Computed values

## BaPdCr2O8 (space group P-3)
DFT-r2SCAN results
O 2p orbital occupancy per atom: 4.8
occupied O 2p band center relative to the valence band maximum: -3.58 eV

## LaRhSi3 (space group I4mm)
DFT-r2SCAN results
formation energy: -0.86 eV atom⁻¹

## RbPbBiO3 (space group P21/m)
DFT-r2SCAN results
atomic volume: 20.6 Å^3/atom

## YMgGa3 (space group Cmcm)
DFT-r2SCAN results
real permittivity ε′ at 633 nm: 4.7
imaginary part of the dielectric function at 633 nm: 20

## Co2InGa (space group P4/mmm)
DFT-r2SCAN results
Ga 4s orbital occupancy per atom: 1.1
occupied Ga 4s band centre relative to EF: -7.52 eV
Ga 4p orbital occupancy per atom: 2.4
occupied Ga 4p band centre relative to EF: -4.30 eV

## Sc10Si3As3 (space group P-62m)
DFT-r2SCAN results
net magnetization: 0.00 μB per atom

## YAu2Zn4 (space group P42/mnm)
DFT-r2SCAN results
unscreened Drude ħω_p: 4.76 eV
lowest unscreened intraband plasma energy over electric-field directions: 4.51 eV
lowest plasmon energy: 12.47 eV
−ε′/ε″ (633 nm): 0.42
αs (opaque sample): 32 %
daylight transmittance of a 10 nm film: 21 %

## TaNbCSe2 (space group P3m1)
r2SCAN+rVV10 results
avg. Bader charge (Ta): 1.81 e
avg. Bader charge (Nb): 1.64 e
avg. Bader charge (C): -1.97 e
avg. Bader charge (Se): -0.74 e

## LaIr2Zn3 (space group P6/mmm)
DFT-r2SCAN results
closest Ir–Zn contact distance: 2.57 Å
closest La–Ir contact distance: 3.00 Å

## Ba4CeZr3O12 (space group Im-3m)
DFT-HSE06 results
calculated Eg: 4.35 eV

## BaCaFe4O8 (space group P-31m)
DFT-HSE06 results
calculated minimum vertical gap between the valence and conduction bands: 4.74 eV

## Sc5ZrIn4 (space group P4/mmm)
DFT-r2SCAN results
Zr-site Vzz: 1.22 ×10²¹ V/m²
asymmetry parameter η of the Zr EFG tensor: 0.00
Zr quadrupolar coupling constant CQ (absolute value): 5.20 MHz
highest ν_NQR(Zr): 1.56 MHz